- tetragonal Ta₄FeP (tantalum iron phosphide) (#124): PBEsol volume per atom 15 Å³ per atom
- hexagonal Zr₅Rh₃H (zirconium rhodium hydride) (#193): a learned potential, at 300 K with vibrations, on a structure that the potential relaxed and DFT didn't finite-temperature volume V at 300 K (MLIP, vibrations included) 17.07 Å³ per atom
- TmZn2 (Imma): r²SCAN, Reuss's bound at 300 K r2SCAN Reuss-averaged bulk modulus at 300 K 74.7 GPa
- beta-SiC: r2SCAN net spin moment 0.0 μB per atom